Calculated properties

When the Mo–vacancy complex (Mo<sub>In</sub>–V<sub>In</sub>) in bixbyite In<sub>2</sub>O<sub>3</sub> (Ia-3) (charge 0, on the In site with 6 O at 2.18 Å and the In site with 6 O at 2.13 to 2.23 Å, atom: In with 6 O at 2.09 to 2.62 Å, 3.4 Å from the defect) is calculated with r2SCAN meta-GGA, the net Bader charge on In in the ground state is 1.92 e and the defect-induced change in the Bader charge on indium is -0.01 e.
We ran r2SCAN on r2SCAN+rVV10 geometries on an In atom (bonded to 3 Cl, and to Ru of the surface) of intact adsorbed InCl3 on H-covered Ru(0001) (θ = 1 ML, fcc sites) (adsorbate coverage of 0.99 per nm²) and found that its In Bader charge (ground state) is 1.51 e, its Bader charge on In in the core-hole state, including the charge of the hole is 1.67 e and its extra electrons in the adsorbate's Bader volumes with the core hole relative to the ground state (overestimate of charge transfer) is 0.74.